First-principles data

Be_i at the 90° Ga-core Shockley partial in gallium arsenide (space group F-43m, no. 216) (Burgers vector 1/6⟨112⟩, line along ⟨110⟩, glide plane (111), core structure: glide set, with the double-period reconstruction, one defect per 16.0 Å of line) was studied in DFT-r2SCAN, where its nearest-neighbor distance of Be in bulk, q = +2 equals 2.41 Å and its net charge on the beryllium atom from Löwdin population analysis, for the bulk defect with total charge +2 equals 1.48 e.